Relaxed structures from a DFT study of Ag on Zn's site next to Al on Zn's site in ZnO (P63mc)

They can include metastable forms, forms that only their symmetry keeps from distorting, and reference structures, such as a clean host or a free molecule. Many lattices were held, and may come from another functional. Learned potentials proposed many of the starting structures, and made any amorphous part.

A supercell with the defect (1 Ag, 1 Al, 70 O and 68 Zn atoms, charge +1, net moment 1 μB), relaxed in HSE06:
140
Lattice="0 11.2078 -5.2115 8.0885 -8.4059 -5.2115 -8.0885 -8.4059 -5.2115" pbc="T T T"
O 0.013 -9.308 -13.678
O 0.001 -3.724 -13.644
Zn -0.002 -7.465 -12.973
Zn -1.615 -4.675 -13.023
Zn -3.239 -1.875 -13.038
Zn 0.001 -1.852 -13.024
Zn 3.243 -1.86 -13.029
Zn 1.619 -4.591 -12.95
O -0.006 -13.066 -11.051
O -1.608 -10.268 -11.056
O 1.623 -10.283 -11.055
O -3.219 -1.886 -11.056
O 3.233 -1.872 -11.053
O 4.805 0.927 -11.061
O -3.235 -7.464 -11.047
O 0.002 -7.48 -11.007
O 3.275 -7.479 -11.034
O -1.609 -4.679 -11.043
O 1.617 -4.633 -10.986
O -0.015 -1.84 -11.044
O -4.569 0.929 -11.047
O 1.589 0.925 -11.05
O -1.719 1.027 -10.987
Zn -0.051 -14.912 -10.404
Zn 1.627 -12.153 -10.432
Zn -1.62 -12.127 -10.414
Zn 0.009 -9.354 -10.405
Zn -1.618 -6.541 -10.403
Zn 1.639 -6.529 -10.445
Zn -3.234 -3.752 -10.433
Zn -0.016 -3.714 -10.402
Zn 3.258 -3.728 -10.402
Zn -4.827 -0.941 -10.433
Zn -1.631 -0.934 -10.426
Zn 1.624 -0.94 -10.414
Zn 4.85 -0.934 -10.427
Al -3.208 1.844 -10.43
Zn 0.018 1.887 -10.417
Zn 3.207 1.868 -10.421
Zn 6.406 1.868 -10.434
Ag -6.666 1.831 -10.292
O -3.215 1.864 -8.637
O 1.623 -12.149 -8.452
O -3.232 -9.34 -8.455
O 1.623 -6.537 -8.456
O -3.245 -3.747 -8.452
O -4.844 -0.923 -8.455
O -1.625 -0.925 -8.453
O 6.492 1.864 -8.454
O -1.626 4.647 -8.458
O -4.842 4.666 -8.451
O -1.62 -12.125 -8.423
O -0.006 -9.351 -8.42
O 3.227 -9.339 -8.444
O -4.855 -6.556 -8.421
O -1.632 -6.552 -8.416
O 4.855 -6.525 -8.422
O -6.471 -3.727 -8.446
O -0.011 -3.731 -8.425
O 3.251 -3.729 -8.431
O 6.474 -3.728 -8.447
O 1.619 -0.932 -8.437
O 4.863 -0.927 -8.447
O 0.008 1.874 -8.447
O 3.238 1.867 -8.442
O 1.62 4.67 -8.447
O 4.858 4.663 -8.44
O -6.405 1.916 -8.181
Zn -4.845 -10.278 -7.814
Zn -1.626 -10.264 -7.823
Zn 1.623 -10.283 -7.818
Zn 4.849 -10.272 -7.826
Zn -3.241 -7.49 -7.831
Zn 0.015 -7.468 -7.832
Zn 3.233 -7.471 -7.817
Zn -4.862 -4.674 -7.827
Zn -1.627 -4.674 -7.826
Zn 1.625 -4.668 -7.836
Zn 4.862 -4.658 -7.792
Zn -6.47 -1.856 -7.824
Zn -3.238 -1.885 -7.832
Zn 0.001 -1.862 -7.816
Zn 3.246 -1.861 -7.816
Zn 6.485 -1.857 -7.826
Zn -4.793 0.913 -7.784
Zn -1.593 0.933 -7.835
Zn 1.627 0.933 -7.809
Zn 4.86 0.94 -7.818
Zn -3.236 3.732 -7.824
Zn 0.009 3.743 -7.814
Zn 3.235 3.734 -7.816
Zn -1.625 6.526 -7.831
Zn 1.611 6.54 -7.832
O -0.187 9.26 -6.006
O -6.506 -7.416 -5.863
O 1.619 -4.672 -5.854
O -3.247 -1.886 -5.858
O -1.627 0.952 -5.877
O -3.238 3.716 -5.864
O -1.635 6.515 -5.852
O -3.242 -7.662 -5.78
O -0.004 -7.473 -5.848
O 3.225 -7.475 -5.838
O 6.459 -7.473 -5.835
O -4.848 -4.721 -5.841
O -1.649 -4.713 -5.847
O 4.856 -4.665 -5.816
O -0.012 -1.873 -5.836
O 3.239 -1.867 -5.837
O 1.614 0.93 -5.828
O 0.004 3.745 -5.839
O 3.227 3.733 -5.833
O 1.629 6.57 -5.844
Zn -0.016 -3.761 -5.258
Zn -1.64 -0.923 -5.254
Zn -4.853 -6.565 -5.2
Zn -1.611 -6.559 -5.214
Zn 1.617 -6.53 -5.216
Zn 4.836 -6.538 -5.209
Zn -3.243 -3.743 -5.216
Zn 3.227 -3.733 -5.211
Zn -4.852 -0.944 -5.205
Zn 1.618 -0.944 -5.223
Zn 4.858 -0.932 -5.229
Zn -3.222 1.871 -5.172
Zn -0.004 1.874 -5.222
Zn 3.233 1.866 -5.208
Zn -1.625 4.656 -5.212
Zn 1.62 4.687 -5.216
Zn -0.026 7.449 -5.235
O -0.011 -3.777 -3.282
O -1.651 -0.913 -3.284
O -3.235 -3.737 -3.242
O 3.233 -3.733 -3.226
O 1.622 -0.956 -3.23
O -0.007 1.869 -3.241
Zn -0.04 -1.893 -2.739
Zn -1.62 0.931 -2.603
Zn 1.597 0.912 -2.644
Zn -0.001 3.739 -2.611
